Computed values

Compound, System, Method, Remark, Δ(E_CBM − E_F) at the top interface relative to the stoichiometric termination [eV]
"MFM capacitor at V = 0 (film: Pca21 HfO2 (111), both electrodes: Ru (0001))", "6 cation planes thick, hcp Ru strained to fit the film, abrupt single-domain model, polarization counted from cubic fluorite, with 1 O removed for each outermost cation at its top interface, polarized away from the top interface", r2SCAN+rVV10, not checked against measurements, -0.25
a shorted capacitor of wurtzite AlN (0001) between Ru(0001) electrodes, "8 cation planes thick, hcp Ru strained to fit the film, abrupt single-domain model, with 1 N added for each outermost cation at its top interface, polarized away from the top interface", LDA on r2SCAN+rVV10 geometries, not checked against measurements; sensitive to the k-mesh in the reference capacitor, 0.25